Within r2SCAN+rVV10 shifted to the HSE06 gap, C8H6N6NiZn (space group C2/c) is found to have a photon energy at which the direct absorption coefficient reaches 1 μm⁻¹ of 5.23 eV, a computed E_onset − Eg of 0.03 eV, a photon energy at which the direct absorption coefficient reaches 10 μm⁻¹ of 5.56 eV, an α_dir(589 nm) of 0.00 per μm and a theoretical maximum power conversion efficiency of a 0.5 μm thick solar cell from direct absorption of 0.0 %.